Computed values

1. Mo3Al (Pm-3n), free-standing 1.42 nm thick (100) film, 11 atomic layers, both faces Al/Mo-terminated, 300 K, current along the more conductive in-plane <100> axis: r²SCAN (remark: not checked against measurements) width-normalized ballistic conductance 9.42 G₀/nm, conductance per unit cross-section in the ballistic limit 0.513 ×10¹⁵ S/m², ballistic conductance per unit area normalised by its bulk value 0.891, electrical conductivity normalized to the bulk value for the same constant relaxation time 0.726
2. HfO2 (Pca21, orthorhombic), Al_Hf-V_O associate, charge 0, spin 1/2, on the O site with 4 Hf at a mean 2.18 Å, about C1 symmetry, nucleus: O with 4 Hf at 2.12 to 2.32 Å, 4.12 Å from the atom with the most spin: PBEsol on HSE06 geometries (remark: the electron may be partly the host's own; the sign means little, as η is near 1) ¹⁷O NQCC -1.09 MHz
3. non-crystalline In–Ga–Zn oxide with [In]:[Ga]:[Zn] = 1:2:1, Ga atom (bonded to 5 O; 3.15 Å from the defect) at an O vacancy with one H 2.4 Å away (charge -1; as H on metal; the missing O was bonded to 3 Ga; the metals nearest to the vacant site are Ga at 1.4 Å, Zn at 2.0 Å, Ga at 2.3 Å, Zn at 3.0 Å and Ga at 3.2 Å): LAK on r2SCAN geometries (remark: such values missed their lab check; a learned potential made the glass; metals trap two of the electrons, and in HSE06 such forms are almost never as stable as charge +1) C_Q(⁷¹Ga) 26.8 MHz
4. otherwise H-passivated Si(001)-(2×1) surface, band of the bend of SiH bonded to three Si (the higher in wavenumber of 2 such; one mode per cell) at the reacting site after the step BH3(g) → BH2* + H* (at neighbouring atoms of two dimers in one row (bare Si and bare Si)), cell covering 2.4 square nanometres: GGA-PBEsol (remark: not checked against measurements; the product may have lower forms) out-of-plane IR intensity per cell 0.1 km/mol
5. RuSi (Pm-3m), in compression along [110], other stresses relaxed: r²SCAN (remark: run without spin, though a magnetic state lies lower at the highest stress) true compressive stress at 0.8% compression 1.98 GPa, true compressive stress at 2% compression 5.57 GPa, true compressive stress at 4% compression 12.9 GPa, true compressive stress at 6% compression 21.0 GPa, true compressive stress at 8% compression 29.9 GPa
6. rutile GeO2 (P42/mnm, tetragonal), germanium-site vanadium, charge 0, spin 1/2, about D2h symmetry, nucleus: O with 3 Ge at 1.88 to 1.91 Å, 3.34 Å from the atom with the most spin, mean of 4 alike: HSE ¹⁷O HFC principal value Aii (lowest in magnitude) -0.10 MHz, ¹⁷O HFC principal value Aii (second largest in magnitude) -0.42 MHz, largest-magnitude principal value of the ¹⁷O hyperfine tensor -1.06 MHz, core spin-polarisation contribution to A_iso(¹⁷O) -0.01 MHz
7. cubic Y2O3 (Ia-3, cubic), Si_Y-V_O associate, charge +2, C1 symmetry, local vibrational mode: the 3rd highest of 4, mainly a stretch of O-Si: RPBE at r2SCAN's lattice (remark: its lab check passed, but had no case like this) wave number within the harmonic approximation 745 cm^-1
8. a single Re adatom on α-cristobalite SiO2(101) with 2.4 OSiMe3 and 2.4 OH per nm², unreacted with the surface: r2SCAN+rVV10 (remark: this method missed its lab check; an atom lies within the surface; rests on an intact structure that is metastable against reacting with the surface) adsorption energy relative to the isolated gas-phase atom (positive = exothermic) 0.44 eV
9. Ge/Ce co-doped tetragonal Hf0.5Zr0.5O2 (P42/nmc) with 6.25% Ge and 6.25% Ce on the cation sites, zero stress, one Hf14Zr14Ge2Ce2O64 special quasirandom structure (SQS): GGA-PBEsol (remark: not checked against measurements) shortest edge length of the pseudo-cubic unit cell 5.079 angstrom, second-longest pseudocubic lattice parameter 5.111 angstrom, largest of the three pseudocubic cell lengths 5.114 angstrom
10. Ge(100)-(2×1), with one H on each dimer atom, reaction Ge-H* + MgCp2 → Ge-C5H5* + MgH(C5H5) (ligand's swap with surface hydrogen), 1.28 nm² cell: r2SCAN+rVV10 (remark: not checked against measurements) adsorption energy before reaction (negative if bound) -0.51 eV, reaction energy with both reactants and products at infinite separation 1.34 eV, reaction energy ΔE, separated reactants → separated products, at the most favorable site found 1.27 eV, product-complex energy relative to the separated reactants (products adsorbed, not yet desorbed) 0.79 eV, desorption energy of the gaseous product 0.55 eV
11. ZB InP, point defect Hf_i, at the lowest point of the migration energy curve: r²SCAN (remark: this method missed its lab check) lowest principal value of the force dipole tensor at defect charge q = +2, Fermi level at the top of the valence band (positive when it dilates the crystal) 9.8 eV, elastic dipole tensor, middle principal component, q = +2, EF at VBM, positive if the defect expands the lattice 12.9 eV, maximum eigenvalue of the elastic dipole tensor Pij for q = +2 and EF = E_VBM (positive = expansive) 15.0 eV
12. vapor-phase protolysis MoOCl3 + HN(CH3)2 -> MoO(N(CH3)2)Cl2 + HCl: PBE0-D3(BJ)//ωB97X-D3(BJ) (remark: the same calculation in ωB97M-V missed its lab check on activation energies) ΔH‡ (298 K, doublet path, vs. separated reactants) 6.3 kJ mol⁻¹